Simulation summary

Formula & Space group & System & Functional & Result \\
\hline
Sn$_2$GeSi$_5$ & Cm & -1% axial strain in the [100] direction & GGA-PBE & strain energy E$_s$ 0.826 meV per atom; stress along the uniaxial loading direction (positive for tension) -1.095 GPa \\
Ag$_2$TaNbO$_6$ & R3 & biaxial ε$_∥$ = +1.6%, (11$\bar{2}$0) plane & GGA-PBEsol & strain energy E$_s$ 4.024 meV per atom; direction-averaged in-plane stress σ$_{ip}$ (positive for tension) 3.321 GPa \\
TiWAl2 & Pmmm & +2.25% shear strain between [001] and [010] & EAM (force field) & strain energy E$_s$ 0.938 meV per atom; tangential stress 0.769 GPa \\
alpha-Ge$_3$N$_4$ & - & biaxial ε$_∥$ = +1%, (10$\bar{1}$0) plane & GGA-PBEsol & strain energy E$_s$ 2.553 meV per atom; direction-averaged in-plane stress σ$_{ip}$ (positive for tension) 3.239 GPa \\
Ge$_7$Si & Pmm2 & biaxial ε$_∥$ = -1.5%, (100) plane & GGA-PBEsol & strain energy E$_s$ 5.423 meV per atom; direction-averaged in-plane stress σ$_{ip}$ (positive for tension) -2.577 GPa \\
SnGeSe2 & R-3m & +1.2% uniaxial strain along [11-20] & GGA-PBEsol & strain energy E$_s$ 0.794 meV per atom; stress along the uniaxial loading direction (positive for tension) 0.887 GPa \\
L10 NiFe & - & biaxial ε$_∥$ = +3%, (110) plane & PET-OMat-S (machine-learned potential) & strain energy E$_s$ 10.80 meV per atom; direction-averaged in-plane stress σ$_{ip}$ (positive for tension) 4.823 GPa \\
LaRu3Si2 & P6/mmm & +1% biaxial strain in the (10-10) plane & PET-OMat-S (machine-learned potential) & strain energy E$_s$ 3.227 meV per atom; direction-averaged in-plane stress σ$_{ip}$ (positive for tension) 2.935 GPa \\
TiVSi$_4$ & Amm2 & ε = +3% along [001], all other strain components zero & PET-OMat-S (machine-learned potential) & strain energy E$_s$ 7.311 meV per atom; stress along the uniaxial loading direction (positive for tension) 5.465 GPa \\
WS$_2$ & P6$_3$/mmc & biaxial ε$_∥$ = -0.5%, (0001) plane & PBE+D3(BJ) & strain energy E$_s$ 0.909 meV per atom; direction-averaged in-plane stress σ$_{ip}$ (positive for tension) -1.547 GPa \\
Ba2RuVO6 & P4/mmm & +2% uniaxial strain along [110], other dimensions held & MACE-MPA-0 (machine-learned potential) & strain energy E$_s$ 4.082 meV per atom; stress along the uniaxial loading direction (positive for tension) 4.826 GPa \\
SiO$_2$ & P6$_2$22 & biaxial ε$_∥$ = -1%, (0001) plane & GGA-PBEsol & strain energy E$_s$ 1.376 meV per atom; direction-averaged in-plane stress σ$_{ip}$ (positive for tension) -1.399 GPa \\
Ba2SrHfTi2O9 & Cmmm & -1% biaxial strain in the (001) plane & MACE-MPA-0 (machine-learned potential) & strain energy E$_s$ 2.818 meV per atom; direction-averaged in-plane stress σ$_{ip}$ (positive for tension) -3.434 GPa \\
2H-SiC & P6$_3$mc & +3% (0001) biaxial strain, out-of-plane dimension fixed & EDIP (force field) & strain energy E$_s$ 32.47 meV per atom; direction-averaged in-plane stress σ$_{ip}$ (positive for tension) 16.12 GPa \\
2H-WSe$_2$ & - & +2% (0001) biaxial strain, out-of-plane dimension fixed & rev-vdW-DF2 & strain energy E$_s$ 11.42 meV per atom; direction-averaged in-plane stress σ$_{ip}$ (positive for tension) 4.190 GPa \\
PbCdSSe & R3m & -1% uniaxial strain along [0001] & GGA-PBE & strain energy E$_s$ 0.454 meV per atom; stress along the uniaxial loading direction (positive for tension) -0.553 GPa \\